Computed values

* Al5BN6 in R3, no. 146, +1% biaxial strain in the (0001) plane: PET-OMAD-S (machine-learned potential) strain-induced change in total energy 2.880 meV atom⁻¹, mean in-plane stress σ_∥ (positive = tensile) 4.649 GPa
* AlGa5In2N8 in Cm, no. 8, +1.5% biaxial strain in the (100) plane: GFN1-xTB (tight binding) strain-induced change in total energy 3.516 meV atom⁻¹, mean in-plane stress σ_∥ (positive = tensile) 2.652 GPa
* NbO8Ru3 in Cmmm, no. 65, -3% uniaxial strain along [100]: GFN1-xTB (tight binding) (remark: doubtful: it relaxed to a cell whose proportions differ from the given one's by over 8%) strain-induced change in total energy 7.228 meV atom⁻¹, uniaxial stress (tension positive) -8.227 GPa
* CdHgSTe in P3m1, no. 156, +2.4% uniaxial strain along [0001]: AM05 strain-induced change in total energy 3.241 meV atom⁻¹, uniaxial stress (tension positive) 1.558 GPa